Q: What does DFT (r2SCAN) give for BaV4C4 in Cmcm?
A: The density is 4.85 g/cm³, the energy above competing phases is 125 meV/atom, the cohesive energy is 6.12 eV/atom and the states at Fermi level is 0.57 per eV per atom.

Q: What does DFT (r2SCAN) give for MgPd5Ag2 in P2/m?
A: The density is 10.28 g/cm³, the energy above competing phases is 16 meV/atom, the cohesive energy is 3.75 eV/atom and the states at Fermi level is 0.55 per eV per atom.

Task: estimate the r2SCAN+rVV10 result for monoclinic Ba2ScS3 in C2/m.
Answer: density 4.39 g/cm³, energy above competing phases 136 meV/atom, cohesive energy 5.19 eV/atom and states at Fermi level 0.37 per eV per atom

Q: What does r2SCAN+rVV10 give for monoclinic Tl6Cd2Br3Cl7 in Pm?
A: The density is 6.27 g/cm³, the energy above competing phases is 32 meV/atom and the cohesive energy is 2.88 eV/atom.

Q: What does r2SCAN+rVV10 give for monoclinic Cs12O3Te2 in P21/m?
A: The density is 3.87 g/cm³, the energy above competing phases is 23 meV/atom, the cohesive energy is 2.45 eV/atom and the states at Fermi level is 0.28 per eV per atom.

Task: estimate the DFT (r2SCAN) result for tetragonal WGaSn in P4/nmm.
Answer: density 11.44 g/cm³, cohesive energy 4.40 eV/atom and states at Fermi level 0.526 per eV per atom

Task: estimate the r2SCAN+rVV10 result for orthorhombic Be3SiPS2Cl3 in I212121.
Answer: density 2.35 g/cm³, energy above competing phases 41 meV/atom and cohesive energy 4.20 eV/atom

Task: estimate the r2SCAN+rVV10 result for trigonal BaMg2N2 in P-3m1.
Answer: density 4.56 g/cm³, energy above competing phases 64 meV/atom and cohesive energy 3.89 eV/atom

Q: What does DFT (r2SCAN) give for tetragonal TlAgMgCdSe4 in I-4?
A: The density is 5.60 g/cm³, the energy above competing phases is 16 meV/atom and the cohesive energy is 2.90 eV/atom.

Task: estimate the r2SCAN+rVV10 result for hexagonal GeNb2MoS6 in P63/mcm.
Answer: density 4.75 g/cm³ and cohesive energy 5.25 eV/atom

Task: estimate the r2SCAN+rVV10 result for tetragonal Pr2SeS2 in I-42d.
Answer: density 5.63 g/cm³ and energy above competing phases 40 meV/atom

Q: What does DFT (r2SCAN) give for orthorhombic Li4Ir3Al5 in Imm2?
A: The density is 7.59 g/cm³, the energy above competing phases is -4 meV/atom, the cohesive energy is 4.51 eV/atom and the states at Fermi level is 0.34 per eV per atom.

Q: What does DFT (r2SCAN) give for InGa5(OH)6F12 in P-1 (no spin)?
A: The density is 4.39 g/cm³ and the cohesive energy is 4.15 eV/atom.

Q: What does r2SCAN+rVV10 give for IrIn20Sb19 in I-4?
A: The density is 5.83 g/cm³, the energy above competing phases is 73 meV/atom and the cohesive energy is 2.98 eV/atom.

Q: What does r2SCAN+rVV10 give for orthorhombic MgSnAs2 in Pna21?
A: The density is 4.44 g/cm³, the energy above competing phases is -20 meV/atom and the cohesive energy is 3.25 eV/atom.

Q: What does DFT (r2SCAN) give for Pd2CuGa in I4/mmm?
A: The density is 10.49 g/cm³, the energy above competing phases is -12 meV/atom, the cohesive energy is 4.23 eV/atom and the states at Fermi level is 0.23 per eV per atom.

Task: estimate the DFT (r2SCAN) result for rhombohedral Sn2Mo3O8 in R3m.
Answer: density 5.32 g/cm³, energy above competing phases 9 meV/atom and cohesive energy 5.43 eV/atom

Task: estimate the DFT (r2SCAN) result for CaOs2Si2 in I4/mmm.
Answer: density 9.33 g/cm³, energy above competing phases -56 meV/atom, cohesive energy 6.12 eV/atom and states at Fermi level 0.43 per eV per atom

Task: estimate the DFT (r2SCAN) result for Rb4BaCa3Zr2O10 in C2.
Answer: density 4.82 g/cm³, energy above competing phases 54 meV/atom and cohesive energy 5.35 eV/atom

Q: What does r2SCAN+rVV10 give for cubic RbBaBiTeO6 in F-43m?
A: The density is 7.14 g/cm³, the energy above competing phases is -8 meV/atom and the cohesive energy is 4.38 eV/atom.

Task: estimate the r2SCAN+U result for monoclinic WAs2O7 in P21.
Answer: density 4.83 g/cm³ and energy above competing phases 3 meV/atom

Q: What does DFT (r2SCAN) give for C15b Laves phase CaMgNi4?
A: The density is 5.93 g/cm³, the energy above competing phases is 7 meV/atom, the cohesive energy is 3.87 eV/atom and the states at Fermi level is 0.71 per eV per atom.

Task: estimate the DFT (r2SCAN) result for MnTiN2 in P2/c.
Answer: density 5.42 g/cm³, energy above competing phases 70 meV/atom, cohesive energy 5.57 eV/atom and states at Fermi level 0.05 per eV per atom

Task: estimate the DFT (r2SCAN) result for tetragonal MgCdS2 in P-4m2.
Answer: density 3.48 g/cm³, energy above competing phases 17 meV/atom and cohesive energy 3.40 eV/atom